Computed values

Crystal  System  Theory  new F–Hf bond length in the product [Å]  new S–O bond length in the product [Å]
clean m-HfO₂(1̄11)  ligand transfer O* + SF4 → O-SF3* + F*, which hands F to a top Hf atom (originally bonded to 6 O), in-plane supercell area: 1.31 nm2  r2SCAN+rVV10  1.95  1.70